Computed values

crystal & system & method & remark & result \\
\hline
RuCl2(CO)3 + Zn → RuCl(CO)3 + ZnCl reaction with all species adsorbed on Ru(0001) & - & r²SCAN+rVV10//rev-vdW-DF2 & this method puts whole depositions too far uphill & reaction energy E$_{rxn}$, non-interacting separate adsorbates -0.42 eV \\
a-SiN:H with 20 at.% H (Si$_{44}$N$_{62}$H$_{26}$ model) & reaction Si-N + H2 → Si-H + H-N of one molecule with one Si-N bond, averaged over 3 representative bonds & PBE0-D3(BJ) on r²SCAN+rVV10 geometries & the same calculation in r2SCAN+rVV10 missed its lab check on reaction energies; the glass is a bond-switching model; at some sites the attacked bond doesn't fully break & Δ$_{r}$E relative to the infinitely separated molecule and glass, negative if exoergic 1.46 eV \\
NH$_{2}$NH(a) → NH$_{2}$(a) + NH(a) on the molybdenum (111) surface & - & r²SCAN+rVV10//rev-vdW-DF2 & not checked against measurements & reaction energy E$_{rxn}$, non-interacting separate adsorbates -2.10 eV \\
methyl-functionalized amorphous SiO$_{2}$ (model of SiOCH) with 2.8 Si-CH$_{3}$/nm² and 1.4 OH/nm² & reaction OH* + Hhfac → hfac* + H2O (Hhfac = hexafluoroacetylacetone (enol)), A = 1.45 nm² per cell & HSE06-D3(BJ)//r²SCAN+rVV10 & not checked against measurements; one patch of a glass that a learned potential made; the slab may have a lower form & reaction energy from the separated reactants to the adsorbed products 0.03 eV; reaction energy from the separated reactants to the separated products 0.20 eV; byproduct desorption energy, E$_{des}$ 0.17 eV \\
amorphous Al$_{2}$O$_{3}$ surface with an OH density of 7.2 nm⁻² & reaction [C4H10O3P]* + Mo(PhEt)2 → [C4H10O3P]Mo(PhEt)* + PhEt (Mo(PhEt)2 = bis(ethylbenzene)molybdenum) at a full inhibitor layer of butylphosphonic acid (bound by BuPO3H2 + OH* → PC4H10O3* + H2O; 5.4 per nm²), A = 1.11 nm² per cell & optB88-vdW//r²SCAN+rVV10 & not checked against measurements; one patch of a glass that a learned potential made; the reference layer relaxed to a lower form; the separated products may be too high; the slab has a lower form & reaction energy from the separated reactants to the separated products 2.26 eV \\
the reaction CHOH* → CH* + OH* on Pt(111) & - & optB88-vdW//rev-vdW-DF2 & not checked against measurements & reaction energy E$_{rxn}$, non-interacting separate adsorbates 0.27 eV \\
reaction CN* → C* + N* on Mo/N-terminated β-Mo2N(001) & - & r²SCAN+rVV10//rev-vdW-DF2 & not checked against measurements & reaction energy E$_{rxn}$, non-interacting separate adsorbates -0.88 eV \\
the reaction Rh(CH2CHCH)(CO)2* → Rh(CO)2* + CH2CHCH* on Si-terminated MnP-type RhSi(011) (axes b < a < c) & - & r²SCAN+rVV10//rev-vdW-DF2 & this method puts whole depositions too far uphill & reaction energy E$_{rxn}$, non-interacting separate adsorbates -0.35 eV \\
amorphous Si$_{3}$N$_{4}$ surface with 4.3 NH$_{2}$ nm⁻² and 4.3 NH nm⁻² & reaction [C2H3O2]* + HfCp(NMe2)3 → NMe2* + [C2H3O2]Hf(C5H5)(NMe2)2 (HfCp(NMe2)3 = (cyclopentadienyl)tris(dimethylamido)hafnium) at a full inhibitor layer of acetic acid (bound by AcOH + NH2* → C2H3O2* + NH3; 4.3 per nm²), less one molecule per cell,, A = 1.16 nm² per cell & HSE06-D3(BJ)//r²SCAN+rVV10 & not checked against measurements; its edge-sharing tetrahedra may be unusually reactive; one patch of a glass that a learned potential made; the separated products may be too high; the slab has a lower form & reaction energy from the separated reactants to the separated products -0.85 eV \\
CHCHCHCHCCHC* + O* → CCHCHCHCCHC* + OH* on Rh(111) & - & RPBE//rev-vdW-DF2 & not checked against measurements & reaction energy E$_{rxn}$, non-interacting separate adsorbates 0.17 eV \\
surface step MoI$_{4}$* + H* ⟶ MoI$_{3}$* + HI* on Mo$_{5}$Si$_{3}$(110) terminated by Si & - & r²SCAN+rVV10//rev-vdW-DF2 & this method puts whole depositions too far uphill & reaction energy E$_{rxn}$, non-interacting separate adsorbates -0.42 eV \\
surface reaction NiCl* → Ni* + Cl* on the Al/Ni-terminated NiAl(110) surface & - & rev-vdW-DF2 & this method puts whole depositions too far uphill & reaction energy E$_{rxn}$, non-interacting separate adsorbates 0.40 eV \\
reaction acac* → CH3C(CH)O* + CH3CO* on Ir(111) & acac: acetylacetonate & r²SCAN+rVV10//rev-vdW-DF2 & not checked against measurements & reaction energy E$_{rxn}$, non-interacting separate adsorbates -0.80 eV \\
reaction MoCl5* + Si* → MoCl4* + SiCl* on Si-terminated hexagonal MoSi2(10-11) & - & RPBE//rev-vdW-DF2 & this method puts whole depositions too far uphill; the surface itself rearranges & reaction energy E$_{rxn}$, non-interacting separate adsorbates -0.67 eV \\
decomposition of surface-bound CH$_{3}$C(CH)CH to surface-bound CH$_{3}$CCH and CH on silicon-terminated Mo$_{3}$Si(110) & - & optB88-vdW//rev-vdW-DF2 & not checked against measurements & reaction energy E$_{rxn}$, non-interacting separate adsorbates 0.75 eV \\
clean (100) surface of TiN & reaction [C2H5O]* + HfCl4 → Cl* + [C2H5O]HfCl3 at a full inhibitor layer of ethanol (bound by EtOH → C2H5O* + ½ H2; 6.7 per nm²), less one molecule per cell,, A = 1.78 nm² per cell & optB88-vdW//r²SCAN+rVV10 & not checked against measurements & reaction energy from the separated reactants to the separated products 0.26 eV \\